ordered Hf0.5Zr0.5O2 in Pc, F-H pair (F_O–H_i), O site, CN = 1 Hf + 2 Zr, ⟨d⟩ = 2.11 Å, M = 1 μB (q = +1) and 0 μB (q = 0), metastable geometry for q = 0; r2SCAN (remark: one charge is never the lowest (negative U); from an extrapolated curve; such barriers missed their lab check, and real ones can be far lower); classical e⁻ capture barrier (CCD curve crossing, q_initial = +1): 0.24 eV; nonradiative electron capture barrier in the Marcus approximation, charge state +1 before capture: 0.22 eV
HfO2 in Pca21, Al on Hf's site next to Al on Hf's site, charge -1, spin 1/2, about C1 symmetry, nucleus: Hf with 7 O at 2.03 to 2.30 Å, 2.2 Å from the atom with the most spin; r2SCAN on HSE06 geometries (remark: this charge is never the stable one; the electron may be partly the host's own); local spin population from Voronoi analysis: -0.007 electrons
uncovered (0001) face of cobalt, Hf atom (bonded to 4 I, and to 3 Co of the surface) of intact adsorbed HfI4, adsorbed at an areal density of 1.19/nm²; r2SCAN ΔSCF on r2SCAN+rVV10 geometries (remark: its lab check passed, but had no case like this; its calibration, in a metal, may not carry over; about the mean of a spin-split line; less sure for a transition metal in a compound); EB(Hf 4f7/2) (EF = 0, calibrated to one experimental line): 15.48 eV
indium monophosphide, Se-vacancy pair (Se_P–Vac_In), most stable geometry for each charge state; HSE06; minimum eigenvalue of the elastic dipole tensor P(q = -1), electron chemical potential at the VBM (positive for a defect that expands the host): -6.5 eV; median eigenvalue of Pij for q = -1 and EF = Ev (positive = lattice expansion): -3.1 eV; largest principal value of the elastic dipole tensor in charge state -1 with the Fermi level at the VBM (positive for lattice expansion): -2.8 eV